| crystal | case | theory | remark | average adsorption energy per H atom with respect to ½ H₂(g), negative for exothermic adsorption [eV] |
|---|---|---|---|---|
| layer of atomic H on the Si-terminated MnP-type RhSi(011) surface | b < a < c setting, 10.1 H/nm² | RPBE on rescaled rev-vdW-DF2 geometries | the same calculation in rev-vdW-DF2 missed its lab check on pure metals | -0.21 |
| a layer of atomic H on the Co/Si-terminated CoSi2(110) surface | 9.9 H atoms/nm² | r2SCAN+rVV10 on rescaled rev-vdW-DF2 geometries | the same calculation in rev-vdW-DF2 missed its lab check on pure metals; metastable, as a structure with another adatom moved lies lower | -0.43 |